DFT results

r²SCAN run on monoclinic ordered Hf0.5Zr0.5O2 [Pc, no. 7], oxygen–zirconium divacancy (VO–VZr), an ordered alloy finished: metastable (2−/−) double acceptor level above the valence band = 0.66 eV, metastable (5−/4−) transition level above the valence band = 4.77 eV